the third transition state in the aqueous oxidation of the Si-H bond of Si(SiH3)(NH2)(OH)-H (a cluster model of silicon with nitrogen) by H2O2, 3 further explicit waters, etchant at 1 mol/L, multistep oxidation; at this point: H-O forms, Si-H breaks, O-O breaks and 2 H transfers
functional: ωB97M-V/SMD//B3LYP-D4
remark: probably too high, as this functional overestimates saddles with a long O-O bond
Si-H Wiberg bond order (bond to the leaving group): 0.49
intrinsic atomic orbital charge on the central Si: 1.28 e
intrinsic atomic orbital charge on the leaving H: -0.13 e

copper in No. 225, interstitial H paired with Ag substituting for Cu, 108-atom host supercell
functional: PBEsol on rescaled r²SCAN geometries
remark: not checked against measurements
binding energy (of the most stable configuration found, positive if they attract): 0.014 eV

I-loss channel forming Fe(CO)⁻ in DEA to gaseous FeI(CO)
functional: PBE0-D3(BJ)//ωB97X-D3(BJ)
remark: not checked against measurements
thermochemical threshold energy at 0 K: 2.85 eV

the aqueous cleavage of the B-O bond of [B(OH)F2-OSiH3]⁻ (a cluster model of borosilicate glass) by water, 3 further explicit waters, in pure water, dissociative path
functional: PBE0-D3(BJ)/SMD//B3LYP-D4
remark: this method missed its lab check; no saddle was found, so a constrained structure stands in for it; in ωB97M-V/SMD it lies below a neighboring minimum, so is no barrier from that side
Gibbs energy of the second transition state relative to the separated reactants (B-O forms, 25 °C): 80.2 kJ/mol